Simulation summary

With r2SCAN+rVV10, we obtain for the reaction HfCl4 → HfCl3* + Cl* at a full inhibitor layer of 1,2,4-triazole (bound by triazole → C2H3N3*; 3.8 per nm²) on clean ruthenium (0001) surface (simulation cell cross-section 1.57 nm²) (remark: an unconfirmed saddle; the inhibitors move aside, over an unknown barrier) a Hf–Cl distance of the forming or breaking bond in the activated complex of 3.58 Å, a Hf–Ru distance of the forming or breaking bond in the activated complex of 4.43 Å and a Cl–Ru distance of the forming or breaking bond in the activated complex of 2.39 Å.